DFT results

| crystal | symmetry | system | theory | remark | result |
|---|---|---|---|---|---|
| chalcopyrite cadmium tin diarsenide | - | O_{As} defect, 6.25% O substitution | DFT-PBEsol | - | lattice constant a 6.070 Å; lattice constant c 11.77 Å; mean distance from the doped site to its 4 nearest neighbours 2.300 Å; change in volume per atom -2.975 % |
| tetragonal HfRuNiSi2 | I-4m2 | (100) facet, film thickness 5.7 Å | DFT-r2SCAN | - | density of states within about 0.2 eV of the Fermi level 0.728 states/eV per atom |
| rhombohedral LaY2Fe9 | R-3m | neutral Fe_{Y} defect, relative to the pure elements, supercell of 36 atoms | DFT-HSE06 | doubtful: it includes the strain energy of another functional's geometry | defect formation energy -0.9 eV |
| tetragonal Ti3Rh2Pd | P4/mmm | (110) facet, film thickness 8.2 Å | DFT-PBEsol | - | calculated band gap 0.0 eV |
| monoclinic CoPt2Ni3 | Cm | - | MACE-MPA-0 (machine-learned potential) | - | volume 13 Å³ per atom |
| K3AuBr2 | Immm | - | DFT-r2SCAN | - | shear modulus (Hill average) 7.76 GPa; Young's modulus (Hill average) 19.83 GPa; Poisson's ratio (Hill average) 0.278; longitudinal speed of sound in a polycrystal 2.649 km/s; transverse speed of sound in a polycrystal 1.469 km/s; elastic Debye temperature 146.9 K |
| Cu2HfSSe2 | C2/m | - | PET-MAD-S 1.6+D3(BJ) (machine-learned potential) | - | lowest optical phonon at the zone centre (negative if imaginary) 45.56 cm⁻¹ |
| monoclinic SnGeSb4Te8 | C2/m | 2D form, 1 layer thick | HSE06@PBE | - | calculated smallest direct gap 1.003 eV |
| Cs3K2AuAs2 | - | film, in (11-20) orientation,, ~9 Å thick, indexed on the ordered crystal's axes, outermost Au replaced by Cu | DFT-PBEsol | - | electron affinity 2.1 eV |
| tetragonal Fr2AgAuCl6 | I4/mmm | neutral Va_{Cl} defect (next to 1 Ag), calculated in a cell of 30 atoms | DFT-HSE06 | doubtful: the moment doesn't fit the electron count, so bands are partly filled on this k-mesh | calculated widest gap near the Fermi level 0.793 eV; calculated gap between filled and empty levels 0.000 eV; net spin moment of the cell 0.644 μB; largest spin moment on one atom 0.287 μB |
| tetragonal Ti2TaNbC4 | P4mm | (110) facet, film thickness 4.4 Å | DFT-PBEsol | - | surface energy 2.0 J/m² |
| ZrIn2 | I41/amd | (001) surface, 6.8 Å film | MVS | doubtful | density of states within about 0.2 eV of the Fermi level 0.456 states/eV per atom |